Sn-doped polar orthorhombic ZrO₂ (Pca2₁) with Sn on 6.25% of cation sites, in-plane lattice fixed to the polar phase's (111) plane at -2% biaxial strain, most stable orientation of this phase, one Zr₃₀Sn₂O₆₄ special quasirandom structure by HSE06 on r2SCAN+rVV10 geometries (remark: not checked against measurements) -> total energy difference with respect to the Pca2_1 ferroelectric film -0.4 meV per formula unit
charge-compensated Er-doped tetragonal HfO₂ (P42/nmc) with Er on 6.25% of cation sites and vacancies on 1.56% of O sites, in-plane lattice fixed to the polar phase's (111) plane at -2% biaxial strain, most stable orientation of this phase, one Hf₃₀Er₂O₆₃ special quasirandom structure by LDA (remark: the same calculation in r2SCAN+rVV10 missed its lab check; the tetragonal cell is distorted, and is tetragonal only on average) -> total energy difference with respect to the Pca2_1 ferroelectric film 10.0 meV per formula unit
antipolar orthorhombic (Pbca) Hf0.5Zr0.5O2 with La on 6.25% of the cation sites and Ta on 6.25% of the cation sites, clamped to the polar phase's (001) plane at +2% biaxial strain, in its own lowest orientation, one quasi-random Hf14Zr14La2Ta2O64 cell by PBEsol (remark: not checked against measurements) -> total energy difference with respect to the Pca2_1 ferroelectric film -15.0 meV per formula unit
La-doped monoclinic Hf₀.₅Zr₀.₅O₂ (P21/c) with La on 12.5% of cation sites and charge-compensating vacancies on 3.12% of O sites, in-plane lattice fixed to the polar phase's (001) plane at +2% biaxial strain, most stable orientation of this phase, one Hf₁₄Zr₁₄La₄O₆₂ special quasirandom structure by PBEsol (remark: not checked against measurements; the polar phase is strongly distorted) -> total energy difference with respect to the Pca2_1 ferroelectric film -39.9 meV per formula unit
orthorhombic antipolar ZrO₂ (space group No. 61, Pbca) containing zinc on 3.12% of its cation sites and charge-balancing oxygen vacancies on 1.56% of its O sites, in-plane lattice fixed to the polar phase's (001) plane at 0% biaxial strain, most stable orientation of this phase, one Zr₃₁ZnO₆₃ special quasirandom structure by r²SCAN (remark: not checked against measurements) -> total energy difference with respect to the Pca2_1 ferroelectric film -3.7 meV per formula unit
lanthanum and niobium co-doped tetragonal-phase ZrO₂ (P42/nmc), at 6.25% and 6.25% of cation sites, respectively, in-plane lattice fixed to the polar phase's (001) plane at -2% biaxial strain, most stable orientation of this phase, one Zr₂₈La₂Nb₂O₆₄ special quasirandom structure by PBEsol (remark: the same calculation in r2SCAN+rVV10 missed its lab check) -> total energy difference with respect to the Pca2_1 ferroelectric film -12.9 meV per formula unit
charge-compensated Gd-doped tetragonal HfO₂ (P42/nmc) with Gd on 12.5% of cation sites and vacancies on 3.12% of O sites, in-plane lattice fixed to the polar phase's (111) plane at 0% biaxial strain, most stable orientation of this phase, one Hf₂₈Gd₄O₆₂ special quasirandom structure by r²SCAN (remark: the same calculation in r2SCAN+rVV10 missed its lab check; the tetragonal cell is distorted, and is tetragonal only on average) -> total energy difference with respect to the Pca2_1 ferroelectric film -3.2 meV per formula unit
Gd-doped monoclinic HfO₂ (P21/c) with Gd on 6.25% of cation sites and charge-compensating vacancies on 1.56% of O sites, in-plane lattice fixed to the polar phase's (111) plane at 0% biaxial strain, most stable orientation of this phase, one Hf₃₀Gd₂O₆₃ special quasirandom structure by LDA (remark: not checked against measurements; the monoclinic phase is strongly distorted) -> total energy difference with respect to the Pca2_1 ferroelectric film 50.7 meV per formula unit